DFT results

Formula; Symmetry; Functional; Result
K5AgBr6; C2/m; r2SCAN+rVV10; "effective electron mass at 15° to the [101] direction 0.40 m_e; effective electron mass at 15° to the [101̄] direction 0.42 m_e; b-axis electron effective mass 0.43 m_e"
Ta14NbIr; Cmmm; r²SCAN; "d_NN(Ta–Ir) 2.79 Å; d_NN(Ta–Nb) 2.80 Å; closest Ta–Ta contact distance 2.83 Å"